Crystal & System & Method & Remark & Ground-state Bader charge of C [e] & Atoms-in-molecules (AIM) charge on C with the core vacancy present and its charge counted [e] & Bader electrons gained by the adsorbate upon core-hole creation (overestimates the charge transfer) \\
\hline
hydroxylated α-cristobalite SiO$_2$(101) (single silanols, 4.9 OH/nm²) & C atom (in C5H13O2Si; bonded to 2 H and 2 C) of the adsorbed product of the step O-H* + Si(nPr)(OMe)3 → O-Si(nPr)(OMe)2* + MeOH, adsorbed at an areal density of 0.61/nm² & r²SCAN on r²SCAN+rVV10 geometries & the product may have lower forms & 0.08 & -1.04 & 0.06 \\